Computed values

Task: estimate the r²SCAN result for the (001) surface of Mg9Be [Pmmn].
Answer: surface energy 0.7 J/m²

Q: What does r²SCAN give for the (201) surface of Zn12As7Te2 [C2/m]?
A: The surface energy is 0.3 J/m².

Task: estimate the r²SCAN result for a (001) slab of Na (sodium) [No. 136].
Answer: surface energy 0.2 J/m²
Experimentally, Na (Im-3m) has a mean surface energy of 0.28 J/m².

Task: estimate the r²SCAN result for a (061) slab of Ti3Mo2Tc2 [No. 63].
Answer: surface energy 2.8 J/m²

Q: What does r2SCAN+rVV10 give for a (112) slab of MnIn23As7TeSe24 [No. 8] (remark: perhaps lowered by a distortion)?
A: The surface energy is 0.6 J/m².

Q: What does r²SCAN give for a (010) slab of Ru3Al2Si [No. 65]?
A: The surface energy is 2.4 J/m².

Task: estimate the r²SCAN result for a (011) slab of Sc3TaO7 [No. 20].
Answer: surface energy 0.8 J/m²

Q: What does r2SCAN+rVV10 give for a (021) slab of RbKCuVTe4 [No. 13]?
A: The surface energy is 0.2 J/m².